DFT results

Compound, Case, Theory, Remark, Result
Si (silicon), "complex formed by nitrogen at an interstitial site and a substitutional sulfur atom (Nᵢ–S_Si), spin state with total moment 0 μB for defect charge +1 and 1 μB for defect charge 0", HSE, depends on the cell's size, mass-weighted displacement ΔQ between the charge states (+1/0) 0.54 amu^½ Å; largest displacement of an atom between the charge states (+1/0) 0.04 Å
the aqueous oxidation of the Si-Si bond of Si(SiH3)2(OH)-SiH3 (a cluster model of silicon) by HO2⁻, "1 further explicit water, etchant at 1 mol/L, multistep oxidation", ωB97M-V/C-PCM//B3LYP-D4, "this method missed its lab check; with so few waters the separated reactants lie too high, so the etchant seems too reactive", "Gibbs energy barrier at 25 °C (largest rise from the reactants or any minimum reached first) 21.5 kJ/mol; log10 of the Eyring rate per bond in s⁻¹ (25 °C, 1 mol/L of etchant) 9.0"
otherwise H-terminated Si(001)-(2×1), "reaction BH3(g) → BH2* + H* (dissociative adsorption; BH2 goes to the Ge atom and H to the Si atom) at the two atoms of one dimer (bare Si and bare Ge), 2.36 nm² supercell", rev-vdW-DF2//r2SCAN+rVV10, not checked against measurements; other bonds change too, reaction energy (from the separated reactants to the product) -1.98 eV
La_Hf in the TiN(001)/m-HfO₂(010)/TiN(001) stack, "site in the monoclinic-phase HfO₂ film with 7 O bonds, 8.3 Å from the electrode's outermost plane at interface 1, 9.4×10¹³ cm⁻²", LAK, one site in one model, charge state at the electrode's Fermi level -1 e; number of Bader electrons that the electrode gains from the defect -0.46; Bader charge of the La atom 2.16 e
reaction in water in which HO₂⁻ oxidizes the Ge–Si bond of Ge(OSiH₃)₂(SiH₃)-SiH₃ (a molecular model of SiGe underneath its native oxide), multistep oxidation in 1 M etchant with 3 extra explicit solvent waters, r2SCAN-D4/SMD//B3LYP-D4, this method missed its lab check; ωB97M-V's barriers for Ge and SiGe are far above those from measured etch rates, "Gibbs energy barrier at 25 °C (largest rise from the reactants or any minimum reached first) 19.5 kJ/mol; log10 of the Eyring rate per bond in s⁻¹ (25 °C, 1 mol/L of etchant) 9.4"
amorphous phase of In-Ga-Zn-O with 2:1:1 cation stoichiometry, "O atom (bonded to 2 In and 1 Ga; 3.24 Å from the defect) at interstitial H (charge -1; as H on metal; nearest metals Ga at 1.6 Å, Zn at 2.4 Å, In at 2.7 Å, In at 3.3 Å and In at 3.3 Å)", r²SCAN, such values missed their lab check; a learned potential made the glass; usually not the lowest form at this charge, quadrupole coupling C_Q of ¹⁷O 4.89 MHz; field-gradient asymmetry η 0.34
"self-trapped holes (peroxide, charge state +2) in amorphous In-Zn-O (In:Zn = 1:1)", "on atoms within a few Å of an O site at the top of the valence band, originally bonded to Zn at 2.00 Å, In at 2.09 Å, Zn at 2.09 Å, In at 2.17 Å, Fermi level at the conduction band minimum, against the perfect film", r²SCAN, "a learned potential made the glass; not checked against measurements, and a related check on crystals missed; one site in one model", formation energy (charge +2) 1.58 eV
the gas-phase dissociative ionization e⁻ + InMe3(OH2) → InMe3 + H2O⁺ + 2 e⁻, -, r2SCAN-D4//ωB97X-D3(BJ), not checked against measurements, thermochemical threshold energy at 0 K 12.78 eV
"yttrium-doped ZrO₂, monoclinic P21/c polymorph, 12.5% cation-site substitution, 3.12% of O sites vacant as compensation", "epitaxial constraint: polar phase (001), biaxial strain +2%, orientation of lowest energy for this phase, 1 SQS, Zr₂₈Y₄O₆₂", GGA-PBEsol, not checked against measurements, "mean static permittivity (at fixed strain) 20.2; static permittivity normal to the film (at fixed strain, with its long axis in the film's plane and its twofold axis in the film's plane) 22.4; mean optical permittivity 5.09; lowest principal static permittivity (at fixed strain) 17.7; middle principal static permittivity (at fixed strain) 20.5; highest principal static permittivity (at fixed strain) 22.4"
isolated neutral Si–Ni diatomic system, "lowest state found, E(AB) − E(A) − E(B)", scalar-relativistic Hartree-Fock, not checked against measurements, interaction energy (1.1 Å apart) 35.64 eV; interaction energy (1.2 Å apart) 23.76 eV; interaction energy (1.3 Å apart) 15.91 eV; interaction energy (1.4 Å apart) 10.66 eV; interaction energy (1.5 Å apart) 7.202 eV; interaction energy (1.6 Å apart) 4.891 eV
gaseous Hf(SiMe3)Cl3, name: trichloro(trimethylsilyl)hafnium, ωB97M-V without VV10//ωB97X-D3(BJ), not checked against measurements, mean static electronic polarizability 22.4 Å³
"RuCp2 adsorbed on hydroxylated rutile SnO2(110), with 4.7 terminal OH and 4.7 bridging OH per nm²", "molecular adsorption, coverage 0.78 nm⁻²", HSE06-D3//r2SCAN+rVV10, "not checked against measurements; the gap nearly closes, so it's sensitive to the cell and method; depends on the slab's thickness", adsorption energy (negative if bound) -0.69 eV